LDA predicts that the (100) surface plane of InZn3Ca4 (#139) (10.4 Å film) (remark: doubtful) has a density of states within about 0.2 eV of the Fermi level of 0.597 states/eV per atom.
HSE06 gives the (010) surface plane of HfSr2Te4 (#55) (13.1 Å film) an ionization energy of 4.88 eV.